Calculated properties

According to r2SCAN, amorphous Co–Cr–B (83 at.% Co, 5 at.% Cr and 12 at.% B) (remark: a learned potential made the glass; some cells are partly ordered) has a density of 8.45 g/cm³.
At the r2SCAN+rVV10 level, amorphous Sn–Ge–Sb–Se (7 at.% Sn, 15 at.% Ge, 16 at.% Sb and 62 at.% Se) (remark: a learned potential made the glass) shows a density of 4.809 g/cm³, a Young's modulus of 18.752 GPa, a mean coordination of 2.610, a mean bond length of 2.540 Å and a formation energy of -0.233 eV/atom.
At the r2SCAN level, amorphous Co49Fe23Ta15Nb13 (remark: a learned potential made the glass; some cells are partly ordered) shows a density of 10.3 g/cm³.
According to r2SCAN+rVV10, amorphous SiLaON (25.2 at.% Si, 13 at.% La, 45.8 at.% O and 16.1 at.% N) (remark: a learned potential made the glass) has a density of 4.166 g/cm³, a Young's modulus of 95.710 GPa, a mean coordination of the cations of 5.044, a mean bond length of 2.080 Å and a formation energy of -2.750 eV/atom.